Sr4CaYCu4Ga2O14 [C2]; DFT-r2SCAN; elastic constant (C11): 187 GPa; elastic constant (C12): 75.3 GPa; elastic constant (C13): 81.4 GPa; elastic constant (C22): 254 GPa; elastic constant (C23): 83.3 GPa; elastic constant (C33): 223 GPa
Ti2V11 [R-3m, rhombohedral]; DFT-r2SCAN; nearest neighbours (V–V): 2.33 Å; nearest neighbours (Ti–V): 2.85 Å